DFT results

With rev-vdW-DF2, we obtain for N2H4 adsorbed on Ru(0001) precovered with 1.3 chd per nm² (1.59 nm² cell, chd: 1,3-cyclohexadiene) (remark: the search may have missed a lower arrangement of the layer) a net Bader charge on the adsorbate of 0.13 e, a work function change on adsorption of -0.59 eV and a highest harmonic wavenumber of the adsorbate of 3342 cm-1.

With rev-vdW-DF2, we obtain for an additional CO on Ir(211) already covered with 7.3 CO/nm² (periodic surface cell of 1.09 square nanometres) (remark: the layer rearranges into a higher form than its reference, and a lower one may exist; the layer has a lower arrangement that the search missed) a net Bader charge on the adsorbate of -0.24 e, a work function change on adsorption of 0.11 eV and a highest harmonic wavenumber of the adsorbate of 1821 cm-1.